Simulation summary

crystal; symmetry; system; theory; result
BaMg2S3; No. 71; -; SevenNet-l3i5 (machine-learned potential); lowest ω_opt(Γ) (< 0 if imaginary) 63.72 1/cm
Ba2ZnTe2F2; No. 115; under +3.38% shear between [001] and [100]; r2SCAN meta-GGA; "lowest ω_opt(Γ) (< 0 if imaginary) 61.96 1/cm; ε∞ (isotropic average) 5.203; long-wavelength index of refraction (isotropic average) 2.281"
cubic boron phosphide; -; under +1.5% shear between [110] and [001]; r2SCAN meta-GGA; lowest ω_opt(Γ) (< 0 if imaginary) 809.4 1/cm
SrCu2O2; I41/amd; +2% uniaxial strain along [001]; r2SCAN meta-GGA; "lowest ω_opt(Γ) (< 0 if imaginary) 56.97 1/cm; ε∞ (isotropic average) 5.521; long-wavelength index of refraction (isotropic average) 2.350; optical anisotropy Δn (ne − no) -0.087"
SrCu2SiSSe3; No. 1; -; MACE-MPA-0 (machine-learned potential); lowest ω_opt(Γ) (< 0 if imaginary) 42.02 1/cm
SrCaPt2Ga2; No. 164; -; MACE-MPA-0 (machine-learned potential); lowest ω_opt(Γ) (< 0 if imaginary) 52.61 1/cm
B4PAsSb2; Pmm2; -; r2SCAN meta-GGA; "lowest ω_opt(Γ) (< 0 if imaginary) 113.5 1/cm; average κL at 300 K 147.8 W/(m·K); Tr(κL)/3 at 300 K with zero isotopic mass variance 181.4 W/(m·K)"
Ta5Rh; P4/mmm; +2% biaxial strain in the (001) plane, other dimensions held; HSE06 hybrid DFT; lowest ω_opt(Γ) (< 0 if imaginary) 68.23 1/cm
YAu2Si2; No. 139; under +6.75% shear between [110] and [001]; GAM; lowest ω_opt(Γ) (< 0 if imaginary) 76.26 1/cm
TiZnAl; No. 187; -; HSEsol; lowest ω_opt(Γ) (< 0 if imaginary) 105.4 1/cm
B2 MnRh; -; +1.6% (110) biaxial strain; GGA-PBEsol; lowest ω_opt(Γ) (< 0 if imaginary) 209.6 1/cm
Sr2Ir2AlSi; No. 99; -4.5% (001) biaxial strain; r2SCAN meta-GGA; lowest ω_opt(Γ) (< 0 if imaginary) 95.18 1/cm
Sr4SnTe5; No. 139; uniaxial strain ε = -0.75% along [001]; GGA-PBEsol; lowest ω_opt(Γ) (< 0 if imaginary) -49.33 1/cm
TiPd2In; Fm-3m; -; GGA-PBEsol; lowest ω_opt(Γ) (< 0 if imaginary) 86.99 1/cm
In3GaAs4; No. 115; -; PET-OMAD-S (machine-learned potential); lowest ω_opt(Γ) (< 0 if imaginary) 44.35 1/cm
NbCuSn; No. 194; -; HSE06 hybrid DFT; lowest ω_opt(Γ) (< 0 if imaginary) 69.13 1/cm
Zn4SeS2Te; No. 8; uniaxial strain ε = +2.4% along [100]; PET-OMat-S (machine-learned potential); lowest ω_opt(Γ) (< 0 if imaginary) 45.34 1/cm
InSiTe3; No. 162; uniaxial strain ε = -1.6% along [1-100]; MACE-MPA-0+D3(BJ) (machine-learned potential); lowest ω_opt(Γ) (< 0 if imaginary) 33.10 1/cm
InAl4Sb5; Imm2; -; GGA-PBEsol; lowest ω_opt(Γ) (< 0 if imaginary) 40.83 1/cm
WPt2Cu; No. 123; +0.75% (100) biaxial strain; EAM (force field); lowest ω_opt(Γ) (< 0 if imaginary) 68.47 1/cm
Zr4Ti4SiGe3; I4mm; -; PET-MAD-S 1.6 (machine-learned potential); lowest ω_opt(Γ) (< 0 if imaginary) 80.34 1/cm
Li2GeSiS4; No. 42; -; PET-OMat-S (machine-learned potential); lowest ω_opt(Γ) (< 0 if imaginary) 71.25 1/cm
Sn2AsS; No. 166; uniaxial strain ε = -3.6% along [11-20]; DFT-LDA; lowest ω_opt(Γ) (< 0 if imaginary) 23.62 1/cm
RhIn2; No. 36; uniaxial strain ε = +1.5% along [001]; GGA-PBEsol; lowest ω_opt(Γ) (< 0 if imaginary) 28.00 1/cm